Calculated properties

According to DFT-r2SCAN, a Cu3ZnMn2Ge2Se8(001) slab (space group P-4, No. 81) (slab: large) has an adsorption energy of O by r2SCAN of 0.79 eV, an adsorption energy of OOH by r2SCAN of 3.74 eV and an adsorption energy of O less that of OOH by r2SCAN of -2.95 eV.